[PBEsol on HSE06 geometries] Ge(001) with an overlayer of GeO2 (model 2), model's 2 Ge atoms bonded to three Ge and one H in the Ge in a stack (remark: atoms' shifts narrowly missed their lab check; one small model of the interface): avg. initial-state Ge 2p CLS vs. mean BE of interior Ge = -0.15 eV, lowest value of the initial-state Ge 2p core-level shift (CLS) with the mean line inside the Ge taken as zero = -0.31 eV, maximum initial-state contribution to the Ge 2p binding-energy shift relative to the average line in the Ge interior = 0.00 eV